First-principles data

We ran r²SCAN on Zr4GaGe3 (Pm) and found that its nearest neighbours (Ga–Ge) is 2.56 Å, its nearest neighbours (Ge–Ge) is 2.67 Å and its nearest neighbours (Zr–Ge) is 2.75 Å.

When Ba2Rh2Zn (Immm) is calculated with r²SCAN, the states at the Fermi level is 0.37 per eV per atom.

We ran r2SCAN shifted to the HSE06 gap on Cu2GaAsSe4 (I-42m) and found that its refractive index at 589 nm (across c) is 3.19 and its refractive index at 589 nm (along c) is 3.82.

We ran r2SCAN shifted to the HSE06 gap on AgFeOSe (P4/nmm) and found that its calculated onset above band gap is 0.86 eV, its onset of direct absorption at 10 per μm is 1.58 eV, its direct absorption at 589 nm is 53 per μm and its efficiency of an ideal solar cell 0.5 μm thick by direct absorption is 6.8 %.

We ran r²SCAN on Ca2AgGe (P4/mmm) and found that its width of hyperbolic range is 0.18 eV and its mean interband ε2 from 800 to 2500 nm is 31.

When Mg2Ir5InB2 (P4/mbm) is calculated with r²SCAN, the field gradient Vzz (Mg) is -0.23 ×10²¹ V/m², the field gradient's asymmetry (Mg) is 0.74, the quadrupole coupling size (Mg) is 1.13 MHz, the highest NQR line (Mg) is 0.312 MHz, the field gradient Vzz (In) is 6.31 ×10²¹ V/m² and the field gradient's asymmetry (In) is 0.00.

We ran r²SCAN on La2CuGe3 (Fmmm) and found that its shear modulus is 58.0 GPa, its Young's modulus is 141 GPa, its Poisson ratio is 0.22, its density is 6.85 g/cm³, its hydrostatic bulk modulus is 82.3 GPa and its universal anisotropy index is 0.11.

When Y2FeCoSi4 (Amm2) is calculated with r²SCAN, the mean Bader basin volume (Y) is 14.8 Å³, the mean Bader basin volume (Fe) is 14.7 Å³, the mean Bader basin volume (Co) is 14.9 Å³ and the mean Bader basin volume (Si) is 18.0 Å³.